When a free-standing (001) film of 6 cation layers cut from tetragonal (P42/nmc) HfO2 (indexed on a 3.6 × 3.6 × 5.2 Å cell, with 1 × (O replaced by NH) on each face per 25 Å² cell) is calculated with HSE06 on r2SCAN+rVV10 geometries (remark: not checked against measurements; the bare film is only metastable; it may have no barrier to the lower form; only metastable), the surface functionalization energy per O replaced by NH (from the bare film, reactant NH₃, byproduct H₂O, negative if downhill) is 0.959 eV.
We ran r2SCAN+rVV10 on the reaction ZnEt* → Zn* + Et* (further dissociation; following ZnEt2 → ZnEt* + Et*; the grafted Zn is bonded to one Ge of the surface) on uncovered Ge(100)-p(2×2) with buckled surface dimers (periodic surface cell, 1.28 nm²) and found that its d(C–Ge) at the TS (bond formed) is 2.31 Å, its d(Zn–Ge) at the TS (bond formed) is 5.33 Å, its TS bond length of the Zn–C bond that is cleaved is 2.15 Å and its lower limit of the transition-state imaginary frequency is 88 1/cm.
We ran r2SCAN+rVV10//rev-vdW-DF2 on the reaction Al(N(CH3)2)3* → Al(N(CH3)2)2* + N(CH3)2* on Al/Ni-terminated NiAl(110) precovered with 1.2 iPr-dad per nm² (1.64 nm² cell, iPr-dad: 1,4-diisopropyl-1,4-diazabutadiene) (remark: the same calculation in rev-vdW-DF2 missed its lab check on clean surfaces' barriers) and found that its Ea from the adsorbed reactant is 0.95 eV and its TS energy shift, covered minus clean surface, gas-referenced is 0.55 eV.
We ran HSE06 on a complex of a Fe dopant on a Ga site and a Ge dopant on a Ga site (Fe(Ga)–Ge(Ga)) in GaN (charge +1, spin 5/2, about Cs symmetry, nucleus: Ga with 4 N at 1.95 Å, 3.19 Å from the atom with the most spin) (remark: the isotropic part lacks core polarization) and found that its principal value of A(⁶⁹Ga) closest to zero is 3.77 MHz, its middle principal value of A(⁶⁹Ga) by magnitude is 4.49 MHz and its largest-magnitude principal value of the ⁶⁹Ga hyperfine tensor is 7.55 MHz.